O3-nickel dioxide by r2SCAN+U → magnetic moment per atom 0.00 μB/atom
NaVSe2 [R-3m, rhombohedral] by r2SCAN+rVV10 → density 4.67 g/cm³, energy above the convex hull of competing phases -39 meV/atom, crystal binding energy relative to isolated atoms 4.02 eV/atom; vs expt.: density = 4.63 g/cm³ (type II, NaCrS2 type, 300 K, X-ray density, X-ray diffraction)
LiCo6P4 [P-6m2, hexagonal] by r2SCAN meta-GGA → largest atom-resolved magnetic moment 0.64 Bohr magnetons, magnetization 0.00 T, abs(P(EF)) 0.00 %, FM stabilisation energy against the most favourable competing order -9 meV per magnetic atom
Sr3Y2P4 [I4/mmm, tetragonal] by r2SCAN meta-GGA → magnetic moment per atom 0.05 μB/atom
Li5NbO4 [C2/c] by r2SCAN meta-GGA → formation energy per atom -2.17 eV/atom
CaBi(AsO4)Cl2 [P-1] by r2SCAN+rVV10 → average voltage vs. Li down to 1.5 V 2.37 V, specific capacity Q for Li at potentials ≥ 1.5 V 248 mAh/g, ΔV/V (Li half-cell, discharged to 1.5 V) 15 %, fraction of the capacity that full reduction of Bi could account for 71 %
NiRhSe4 [Pca21, orthorhombic] by r2SCAN meta-GGA → shear modulus of elasticity 54 GPa, tensile modulus 135 GPa
xifengite (Fe5Si3), (10-11) surface by r2SCAN meta-GGA → γ_surf 1.98 J/m2
SrWBS5 [Cmme, orthorhombic] by r2SCAN meta-GGA → computed energy gap 0.00 eV
(20-23)-oriented magnesium telluride surface [P6422, hexagonal] by r2SCAN+rVV10 → γ_surf 0.44 J/m2
Ir3Cu5 [R-3m, rhombohedral] by r2SCAN meta-GGA → density 14.50 g/cm³, energy above the convex hull of competing phases 55 meV/atom, crystal binding energy relative to isolated atoms 5.05 eV/atom, density of states at the Fermi energy 0.61 per eV per atom
Be4SiP4 [P-42m, tetragonal] by SCAN → average volume per atom 14.6 A^3/atom
CoNiPd2 [P4/mmm, tetragonal] by r2SCAN meta-GGA → density 10.57 g/cm³, energy above the convex hull of competing phases 74 meV/atom, crystal binding energy relative to isolated atoms 4.35 eV/atom, density of states at the Fermi energy 1.20 per eV per atom
NiFe2V4B7N7Br6Cl8 [P1, triclinic] by r2SCAN+rVV10 → formation energy per atom -1.32 eV/atom
NiTi2N3 [C2/m] by r2SCAN meta-GGA → average volume per atom 10.7 A^3/atom
Cu4WSe5 [Cm, monoclinic] by r2SCAN+rVV10 → formation energy per atom -0.27 eV/atom